Calculated properties

- Ni₃SiW₂ (P6₃/mmc): DFT (r2SCAN) maximum magnetic moment on an individual atom 0.46 Bohr magnetons, magnetic polarization J 0.25 T, magnitude of the spin polarisation P at the Fermi energy 14 %, E(lowest non-FM order) − E(FM) 0.0 meV per magnetic atom